Simulation summary

- SrGa2O4 (space group P21/c): r²SCAN (on a learned potential's structures, which DFT didn't relax again where its forces were small, with any size correction from that potential's own relaxations) (remark: here with no correction for the supercell's size) hydrogen interstitial migration energy for three-dimensional diffusion 0.888 eV
- bismuth indium sulfide Bi2InS4 (space group No. 55): r²SCAN+rVV10 cell volume per atom 24 Å3/atom
- intermetallic Rh3Pt (space group No. 139): DFT-r2SCAN E_f 0.0 eV atom⁻¹
- Ti3SnO8 (space group P2): DFT-r2SCAN surface oxygen vacancy formation energy 1.12 eV